First-principles data

According to r²SCAN, CaLa2SnN (P2/m) has an electronic DOS in a window of about ±0.4 eV centered on the Fermi energy of 0.452 states/eV per atom.
According to LDA, Mn substituting for Ni (5-fold site) in Ni2Ti2HfSi3 (Pm) (1 out of 8) has an electronic DOS in a window of about ±0.4 eV centered on the Fermi energy of 0.816 states/eV per atom.
According to PBEsol, Si substituting for Ge in GaCa5Ge2 (I4/mcm) (1 out of 8) has an electronic DOS in a window of about ±0.4 eV centered on the Fermi energy of 0.647 states/eV per atom.
According to r2SCAN+rVV10, Zr substituting for Ti in PtMn2Ti (P4/mmm) (1 out of 8) has an electronic DOS in a window of about ±0.4 eV centered on the Fermi energy of 0.883 states/eV per atom, a total spin moment ms of the cell of 0.001 μB and a maximum local spin moment of 3.757 μB.
At the r²SCAN level, Al9Ag2Ti (P4/mmm) shows an electronic DOS in a window of about ±0.4 eV centered on the Fermi energy of 0.390 states/eV per atom.
According to BLYP, a neutral interstitial B atom in In5FeY (P4/mmm) (28-atom supercell) has an electronic DOS in a window of about ±0.4 eV centered on the Fermi energy of 0.481 states/eV per atom, a degree of spin polarisation around EF of -2.69 %, a total spin moment ms of the cell of 0.185 μB and a maximum local spin moment of 1.989 μB.
At the LDA level, a neutral B interstitial in ZrCoCu2 (I4/mmm) (36-atom cell) shows an electronic DOS in a window of about ±0.4 eV centered on the Fermi energy of 0.443 states/eV per atom.
At the LAK level, Pb substituting for Cu in CuInGe2O6 (R3) (1 in 4) shows an electronic DOS in a window of about ±0.4 eV centered on the Fermi energy of 0.063 states/eV per atom.